Computed values

Calculations on Ni on Ti's site in rutile TiO2 [P42/mnm] (net spin 0 μB at charge 0 and 1 μB at charge -1) with DD-r2SCAN (remark: the same atoms are lower as another defect; the spin is unsure; a lower electronic state was found; depends on the cell's size; the host also self-traps holes; such values missed their lab check) yield a vertical photoionization energy for hole emission from charge state 0 of 1.58 eV.

Calculations on Sb substituting for Y (SbY) in cubic O3Y2 [Ia-3] (at the Y site with 6 O neighbors (average distance 2.28 Å), spin moment 0 μB in the 0 charge state and 1 μB in the -1 charge state, with the -1 charge state in a metastable structure) with DFT-r2SCAN (remark: one charge is never the lowest (negative U); such energies were too low in their lab check) yield a vertical photoionization energy for electron emission from charge state -1 of 2.31 eV.

Calculations on a Ga–H defect pair (Ga_Al–H_i) in alpha-Al2O3 (net magnetization 1 μB (q = -2), 0 μB (q = -3), metastable geometry for q = -3) with DFT-HSE06 (remark: the pair isn't bound at some charges; such energies were too low in their lab check) yield a vertical photoionization energy for electron emission from charge state -3 of 1.56 eV and a vertical emission energy for radiative hole capture at charge state -3 of 6.56 eV.

With DFT-r2SCAN, we obtain for N on O's site in HfZrO4 [Pc] (on the O site with 2 Hf + 2 Zr neighbours at a mean 2.19 Å, net spin 0 μB at charge +5 and 1 μB at charge +4, in a metastable form at charge +5) (remark: it has rearranged away from the named sites; one charge is never the lowest (negative U); an unsure charge correction; one charge would lose its carrier to a band; a lower structure may be missing; the host also self-traps holes; such energies were too low in their lab check) a vertical photoionization energy for hole emission from charge state +5 of 0.79 eV.

Calculations on P on Si's site next to interstitial H in alpha-quartz SiO2 [P3221] (net spin 0 μB at charge 0 and 1 μB at charge -1) with HISS (remark: one charge is never the lowest (negative U); such values missed their lab check) yield a vertical photoionization energy for electron emission from charge state -1 of 3.24 eV and a vertical emission energy for radiative hole capture at charge state -1 of 5.73 eV.

Calculations on Br substituting for O (BrO) in bixbyite In2O3 [Ia-3] (overall spin moment 1 μB when the defect charge is +2, 0 μB when it is +1) with HISS (remark: the host also self-traps holes; such values missed their lab check) yield a vertical photoionization energy for hole emission from charge state +2 of 2.24 eV.

With DFT-r2SCAN, we obtain for a Si–H defect pair (Si_Hf–H_i) in monoclinic HfO2 (overall spin moment 0 μB when the defect charge is +1, 1 μB when it is 0) (remark: one charge is never the lowest (negative U); such energies were too low in their lab check) a vertical photoionization energy for electron emission from charge state 0 of 3.67 eV.

Calculations on an Al–O defect pair (Al_Ga–O_i) in GaInO4Zn [P2/m] (ordered-cation model, N↑ − N↓ equivalent to 1 μB at q = -1 and 0 μB at q = -2, q = -2 not in its lowest-energy configuration but a metastable one) with HISS (remark: one charge is never the lowest (negative U); the pair isn't bound at some charges; such values missed their lab check) yield a vertical photoionization energy for electron emission from charge state -2 of 2.71 eV and a vertical emission energy for radiative hole capture at charge state -2 of 1.34 eV.

Calculations on a Ge–C defect pair (Ge_Si–C_i) in Si (overall spin moment 0 μB when the defect charge is 0, 1 μB when it is -1) with DFT-HSE06 (remark: such energies were too low in their lab check) yield a vertical photoionization energy for electron emission from charge state -1 of 0.29 eV, a vertical emission energy for radiative hole capture at charge state -1 of 0.85 eV and a vertical photoionization energy for hole emission from charge state 0 of 1.09 eV.

Calculations on Se substituting for O (SeO) in beta-Ga2O3 [C2/m] (at the O site with 3 Ga neighbors (average distance 1.91 Å), spin moment 0 μB in the +4 charge state and 1 μB in the +3 charge state, with the +4 charge state in a metastable structure) with DFT-HSE06 (remark: it has rearranged away from the named sites; one charge is never the lowest (negative U); an unsure charge correction; the host also self-traps holes; such energies were too low in their lab check) yield a vertical photoionization energy for hole emission from charge state +4 of 3.58 eV.

With DD-r2SCAN, we obtain for Si on La's site in hexagonal La2O3 [P-3m1] (net spin 1 μB at charge 0 and 0 μB at charge -1, in a metastable form at charge -1) (remark: one charge is never the lowest (negative U); depends on the cell's size; such values missed their lab check) a vertical photoionization energy for electron emission from charge state -1 of 1.38 eV.